compound, system, functional, remark, result
bare NiAl(110) surface, "surface Al atom (bonded to 6 Ni and 4 Al, and to Cl of the adsorbate; 0.1 Å above the adsorbate-free surface's top heavy atom; one of 2 alike) beside intact adsorbed BCl3, θ = 1.08 nm⁻²", PBEsol ΔSCF on r2SCAN+rVV10 geometries, "its lab check passed, but had no case like this", core-level Al 2p3/2 binding-energy shift (relative to the substrate's own line) 0.46 eV
amorphous Al2O3 with 7.2 F per nm², "Al atom (bonded to 3 Cl, and to F of the surface) of intact adsorbed AlCl3, coverage 0.90 per nm²", PBEsol ΔSCF on r2SCAN+rVV10 geometries, "not checked against measurements; one small patch, and a learned potential made the glass; the surface is metastable, as it has a lower form; a bond of the surface opens", core-level Al 2p3/2 binding-energy shift (relative to Al bonded to 3 Cl in gaseous AlCl3) -0.98 eV
bare RuAl(110) surface, "surface Al atom (bonded to 6 Ru and 3 Al, and to Cl of the adsorbate; level with the adsorbate-free surface's top heavy atom) beside reacted SiCl4 (split into Cl2Si (on Ru) and 2 × Cl (on Al and Ru)), θ = 1.00 nm⁻²", r2SCAN ΔSCF on r2SCAN+rVV10 geometries, "its lab check passed, but had no case like this; other products may be lower", core-level Al 2p3/2 binding-energy shift (relative to the substrate's own line) 0.75 eV; initial-state part of the Al 2p3/2 shift (relative to the substrate's own line) 0.83 eV; final-state (screening) part of the Al 2p3/2 shift (relative to the substrate's own line) -0.08 eV
bare AlN(10-10) surface, "surface Al atom (bonded to 3 N, and to Cl of the adsorbate; level with the adsorbate-free surface's top heavy atom; Al-N 1.84 to 1.92 Å, Al-adsorbate Cl 2.28 Å; one of 2 alike) beside intact adsorbed ZrCl4, θ = 1.08 nm⁻²", PBEsol ΔSCF on r2SCAN+rVV10 geometries, "its lab check passed, but had no case like this", core-level Al 2p3/2 binding-energy shift (relative to the substrate's own line) 1.15 eV
"bare CoSi2(111), ending in a Si-Co-Si trilayer", "Al atom (in C2H5Al; bonded to C, and to 3 Si and 3 Co of the surface) of reacted AlEt3 (split into C2H5Al (on Co and Si) and 2 × C2H5 (on Si)), coverage 0.91 per nm²", r2SCAN ΔSCF on r2SCAN+rVV10 geometries, not checked against measurements; other products may be lower, "core-level Al 2p3/2 binding-energy shift (relative to Al bonded to 3 C in gaseous AlEt3, after adding the adsorbate-free surface's work function) -1.11 eV; initial-state part of the Al 2p3/2 shift (relative to Al bonded to 3 C in gaseous AlEt3, after adding the adsorbate-free surface's work function) 1.91 eV; final-state (screening) part of the Al 2p3/2 shift (relative to Al bonded to 3 C in gaseous AlEt3, after adding the adsorbate-free surface's work function) -3.02 eV"